DFT results

| crystal | symmetry | case | theory | remark | energy of adsorption per hydrogen atom from 1/2 H2, negative when bound, neglecting zero-point vibrations [eV] |
|---|---|---|---|---|---|
| Ru (ruthenium) | P63/mmc | freestanding 1.07-nm-thick (0001)-oriented thin film, slab of 5 atomic layers, ordered H adlayer (7.9 atoms/nm²) on the top surface | r²SCAN | not checked against measurements | -0.66 |
| RhAl | Pm-3m | free-standing 0.63 nm thick (110) film, 3 atomic layers, with 8 H atoms/nm² adsorbed in an ordered layer on the top face | PBEsol on rescaled r2SCAN geometries | not checked against measurements | -0.63 |
| Rh (rhodium) | Fm-3m | freestanding 0.66-nm-thick (111)-oriented thin film, slab of 3 atomic layers, ordered H adlayer (8 atoms/nm²) on the top surface | r²SCAN | not checked against measurements; magnetic here, unlike the bulk, perhaps spuriously | -0.52 |
| Mo (molybdenum) | Im-3m | freestanding 1.12-nm-thick (110)-oriented thin film, slab of 5 atomic layers, ordered H adlayer (7.1 atoms/nm²) on the top surface | PBEsol on rescaled r2SCAN geometries | not checked against measurements | -0.88 |